Computed values

| compound | space group | system | method | remark | result |
|---|---|---|---|---|---|
| M-phase (P21/c) Hf0.5Zr0.5O2 (110) film with 6 layers of metal ions and vacuum on both sides | - | alternating Hf and Zr planes, bare surfaces | r²SCAN+rVV10 | not checked against measurements | surface stress along the cell's 5.27 Å edge (positive if tensile) -2.51 N/m; surface stress perpendicular to the cell's 5.27 Å edge (positive if tensile) 1.76 N/m; magnitude of the shear surface stress along the cell's 5.27 Å edge 0.15 N/m |
| gas-phase dissociative ionization e⁻ + SnCl2(NMe2)2 → SnCl2(NMe2)⁺ + NMe2 + 2 e⁻ | - | - | B2GP-PLYP-D3(BJ)//ωB97X-D3(BJ) | not checked against measurements | thermochemical threshold energy at 0 K 10.11 eV |
| α-quartz SiO2 | P3221 | As on Si's site next to Mg on Si's site, charge 0, spin 1/2, about C1 symmetry, nucleus: As with 4 O at 1.62 to 1.70 Å, part of the defect, 4.19 Å from the atom with the most spin | r²SCAN on HSE06 geometries | HSE06, which gave the structure, may spread the hole too far | quadrupole coupling eQVzz/h of ⁷⁵As -84.7 MHz; net spin on the atom (in its Voronoi cell) 0.000 electrons |
| CN/RhSi(011) adlayer system with Si termination (MnP-type, b < a < c) | - | in-plane cell area 1.58 nm² | RPBE//rev-vdW-DF2 | not checked against measurements; the surface itself rearranges; at best metastable in rev-vdW-DF2; may be far too high, as forms that rebuild the surface were set aside | mean formation energy per adsorbate (12.6 per nm², against CH4(g), NH3(g) and H2(g)) 3.86 eV |
| amorphous Al2O3 with 7.2 OH per nm² | - | reaction O-H* + WCl5 → O-WCl4* + HCl at a full inhibitor layer of (dimethylamino)trimethylsilane (bound by SiMe3(NMe2) + H* → SiC3H9* + C2H7N; 2.7 per nm²), 1.11 nm² cell, gas at 10 Pa | transition-state theory on optB88-vdW//r²SCAN+rVV10 | not checked against measurements; from a constrained structure, not a true saddle; one patch of a glass that a learned potential made; the slab has a lower form; with estimated vibrations | log10 of the net rate per site in s⁻¹, ignoring competing reactions (250 °C) -7.1; log10 of the net rate per site in s⁻¹, ignoring competing reactions (400 °C) -5.6; log10 of the net rate per site in s⁻¹, ignoring competing reactions (550 °C) -4.6 |
| gaseous InO(OH) | - | name: hydroxooxoindium | B2GP-PLYP-D3(BJ)//ωB97X-D3(BJ) | not checked against measurements | vertical ionization energy 9.63 eV; adiabatic ionization energy 9.41 eV; vertical electron affinity 0.75 eV; adiabatic electron affinity 1.26 eV; anion vertical detachment energy 2.70 eV |
| oxygen interstitial defect in a-In-Ga-O, In/Ga = 1/2 | - | site where the 0 charge state forms a peroxide anion, each O coordinated to two Ga, at 1.91 and 1.94 Å for one O and 1.99 and 2.03 Å for the other | HSE06 (relaxed in HSE06) | a learned potential made the glass; not checked against measurements, and a related check on crystals missed; the RPA puts such levels lower in energy; one site in one model | transition level below conduction band (0/-2) 1.05 eV |
| adsorbate-free Si(001)-(2x1) | - | band of the antisymmetric P-H stretch of PH2 bonded to Ge (one mode per cell) at the reacting site after the step PH3(g) → PH2* + H* (at the two atoms of one dimer (bare Ge and bare Ge)), in-plane cell area of 2.4 nm² | r²SCAN+rVV10 | not checked against measurements; this method's intensities are noisy on Si and Ge, and weak ones by twofold or more; the product may have lower forms | infrared intensity (per cell, field normal to the surface) 2.7 km/mol |
| interfacial S in the Rh(111)/Ti-TiN(111) coincidence interface (Ti-terminated TiN) | - | 1 solute per 1.00 nm², 16:13 surface unit cell match, twist angle 13.9°, TiN strain -0.4% and -0.4% | DFT-r2SCAN | not checked against measurements; an idealized interface, with no sites tried inside the TiN | segregation energy from a substitutional site in bulk Rh (negative if bound) (most stable site) -0.74 eV |
| P4mm BaTiO3(001) ferroelectric capacitor with SrO-terminated SrRuO3(001) top and bottom electrodes in short circuit | - | 13 cation layers, TiO2-terminated, cubic perovskite SrRuO3 strained to match the film, abrupt interfaces, single domain | TASK on r²SCAN+rVV10 geometries | the same calculation in r2SCAN+rVV10 missed its lab check; includes any change in the interface's bonding | change in the electron barrier on polarization switching (pointing away from the electrode minus toward it) 0.61 eV |
| elementary step (CH3)3CNH* → (CH3)3CN* + H* on the N-terminated (10-11) surface of ε-phase TaN | - | - | RPBE//rev-vdW-DF2 | - | activation barrier from the adsorbed reactant 0.89 eV |
| *BH2Cl → *BHCl + *H over Ir(111) | - | - | harmonic transition-state theory on r²SCAN+rVV10//rev-vdW-DF2 | the same calculation in rev-vdW-DF2 missed its lab check on barriers; only an estimate, as no saddle converged | log10 of the forward rate constant in s⁻¹ (200 °C) 10.0; log10 of the forward rate constant in s⁻¹ (300 °C) 10.5; log10 of the forward rate constant in s⁻¹ (400 °C) 10.9; log10 of the backward rate constant in s⁻¹ (300 °C, per site at unit coverages) 10.0; log10 of the reaction probability per collision from the gas (300 °C) 0.0 |
| trigonal Cu2Al3 | P-3m1, No. 164 | Cu_i center | DFT-r2SCAN | this method missed its lab check on diffusion in compounds | migration barrier (in the basal plane) 1.31 eV; activation energy of diffusion, formation plus migration (in the basal plane, stoichiometric crystal at 300 °C) 1.72 eV |
| hydroxylated monoclinic ZrO2(-111) with 4.5 bridging OH nm⁻² | - | reaction O-H* + Ru(EtCp)(NC4H4) → O-Ru(EtCp)* + pyrrole (Ru(EtCp)(NC4H4) = (ethylcyclopentadienyl)(pyrrolyl)ruthenium), A = 1.33 nm² per cell | optB88-vdW//r²SCAN+rVV10 | not checked against measurements | reaction energy (from the separated reactants to the adsorbed products) -1.23 eV; reaction energy (from the separated reactants to the separated products) -0.10 eV; reaction energy (from the separated reactants to the separated products, with the surface annealed) -0.19 eV; desorption energy of the gaseous product 1.13 eV |
| a-InGaZnO4 at a low density of 5.53 g/cm³ | - | O atom (bonded to 1 In, 1 Ga and 1 Zn; 3.92 Å from the defect) at interstitial H (charge -1; as H on metal; nearest metals Ga at 1.6 Å, Zn at 2.0 Å, Ga at 2.6 Å, Zn at 3.1 Å and In at 3.2 Å) | DFT-r2SCAN | such values missed their lab check; a learned potential made the glass; usually not the lowest form at this charge | quadrupole coupling C_Q of ¹⁷O 4.90 MHz; field-gradient asymmetry η 0.31 |
| amorphous InZnO_x (In/Zn = 5/1) | - | In atom (bonded to 5 O; to 6 O without the defect; 2.22 Å from the defect) at an O vacancy (charge +2; the missing O was bonded to 2 In and 1 Zn; nearest metals In at 1.9 Å, Zn at 2.0 Å, In at 2.2 Å, In at 3.0 Å and In at 3.2 Å) | DFT-r2SCAN | not checked against measurements; a learned potential made the glass; the structure isn't a minimum in HSE06; without the cell's charged background, about 0.2 eV higher per unit of positive charge; with the core hole its sign may differ | initial-state In 1s binding-energy shift (relative to its element's mean in the defect-free film) 0.31 eV; initial-state In 1s binding-energy shift (relative to the same atom without the defect) 0.20 eV |
| the gas-phase reaction Sn(OMe)4 + H2O → Sn(OH)(OMe)3 + MeOH | - | - | CCSD(T)//PBE0-D3(BJ) | not checked against measurements | reaction enthalpy at 298 K 0.6 kJ/mol |
| free-standing HfO2 slab (parent phase: tetragonal P42/nmc, orientation: (100), cation layers: 8) | - | indexing cell: 3.6 × 3.6 × 5.2 Å, surface substitution: O → 2 Cl, count on each face: 1 per 37 Å² cell | LDA on r²SCAN+rVV10 geometries | not checked against measurements | energy of the crystal that it was cut from relative to the bulk monoclinic (P21/c) phase 114.6 meV per cation |
| 8-formula-unit SrTiO3 perovskite supercell with 4 Ca substituted for Sr | - | +2% biaxially strained (110) film modeled by one SQS, P1 space group, pseudocubic axes chosen so that a ≤ b | DFT-PBEsol | not checked against measurements; the perovskite cell's tilts and polarity may come from its cation order; for one orientation of the dopants | mean bond angle at the anions that join octahedra 160.3 degrees; largest deviation of a cell angle from 90° 1.8 degrees |
| neutral Sb atom interacting with a neutral Ta atom in vacuum | - | spin treatment: unrestricted, state: lowest found | scalar-relativistic Hartree-Fock | unlike r2SCAN's | net number of unpaired spins (0.5 Å apart) 2; net number of unpaired spins (1.3 Å apart) 4; net number of unpaired spins (1.5 Å apart) 4; net number of unpaired spins (1.6 Å apart) 4; net number of unpaired spins (1.8 Å apart) 4 |
| Si3N4 (amorphous, surface F: 4.3 nm⁻², surface NH: 4.3 nm⁻²) | - | etch step (*N)2SiF2 + HF(g) + NH3(g) → (*N)SiF3 + *NH + NH3(g) (HF breaking the Si-N back bond, with NH3 as the proton's relay; once the site has reacted with 1 HF), at the silicon atom that originally has 1.58 and 1.58 Å Si-F bonds and 1.72 and 1.74 Å Si-N bonds, losing the 1.72 Å bond, 1.16 nm² per cell | HSE06-D3(BJ)//r²SCAN+rVV10 | its edge-sharing tetrahedra may be unusually reactive; one patch of a glass that a learned potential made; one site of one small amorphous model; the surface is metastable, as it has a lower form | calculated gap of the thin slab with its surface states (after the step, with any gaseous product gone) 5.08 eV; highest occupied level of the slab (after the step, with any gaseous product gone, relative to vacuum) -6.74 eV; lowest unoccupied level of the slab (after the step, with any gaseous product gone, relative to vacuum) -1.67 eV |
| MgAl2O4 spinel | Fd-3m | interstitial Na | r²SCAN with HSE06 band edges + a hydrogenic model with r²SCAN's band mass | a lower state may be missing; the host's gap may be too narrow | transition level above valence band (+1/0) 7.10 eV; transition level below conduction band (+1/0) 0.08 eV |
| clean (100) surface of TiN | - | Cl atom (bonded to Ti of the surface) of the adsorbed product of the step MoCl5 → MoCl4* + Cl*, areal coverage of 0.86 per square nanometer | r²SCAN ΔSCF on r²SCAN+rVV10 geometries | not checked against measurements; the product may have lower forms | core-level Cl 2p3/2 binding-energy shift (relative to Cl bonded to H in gaseous HCl, after adding the adsorbate-free surface's work function) -6.82 eV; initial-state part of the Cl 2p3/2 shift (relative to Cl bonded to H in gaseous HCl, after adding the adsorbate-free surface's work function) -3.07 eV; final-state (screening) part of the Cl 2p3/2 shift (relative to Cl bonded to H in gaseous HCl, after adding the adsorbate-free surface's work function) -3.75 eV |
| amorphous InGaO_x (In/Ga = 1/1) | - | O atom (bonded to 3 In and 1 Ga; 3.75 Å from the defect) at interstitial H (charge -1; as a hydroxyl; nearest metals Ga at 2.4 Å, In at 2.6 Å, Ga at 2.9 Å, Ga at 3.0 Å and Ga at 3.1 Å) | DFT-r2SCAN | not checked against measurements; a learned potential made the glass; metals trap two of the electrons, and in HSE06 such forms are almost never as stable as charge +1; includes a lasting rearrangement of the glass; without the cell's charged background, about 0.2 eV higher per unit of positive charge; with the core hole its sign may differ | initial-state O 1s binding-energy shift (relative to its element's mean in the defect-free film) 0.04 eV; initial-state O 1s binding-energy shift (relative to the same atom without the defect) -0.15 eV |